Computed values

Ti2Sn2SSe7 (Cm) / r2SCAN meta-GGA / density of states within about 0.4 eV of the Fermi level 0.261 states/eV per atom
CdZn2Se2Te(11-20) slab (No. 156), 8.4 Å film / rev-vdW-DF2 / ionization energy 5.6 eV
ScZrAl(110) slab (No. 107), 11.1 Å film / DFT-LDA (remark: doubtful: it includes the strain energy of another functional's geometry) / surface energy 1.7 J/m²
full-Heusler FeCo2Ge / OFR2 / density of states within about 0.4 eV of the Fermi level 0.847 states/eV per atom / spin polarisation near the Fermi level -60.07 % / largest spin moment on one atom 2.967 μB
monoclinic V6C5 (No. 12) / PET-MAD-S 1.6 (machine-learned potential) / formation energy -0.7 eV per atom
ScV2(100) slab (No. 139), 7.9 Å film / rev-vdW-DF2 (remark: doubtful: it includes the strain energy of another functional's geometry) / surface energy 2.1 J/m²
GeBi4S7 (Cm), neutral Bi vacancy (site 4 of 4), 36-atom cell / r2SCAN meta-GGA / net spin moment of the cell 1 μB / largest spin moment on one atom 0.196 μB
Rb2NaAs (P63/mmc), (10-10) surface, 9.3 Å film / r2SCAN+D4 / ionization energy 2.2 eV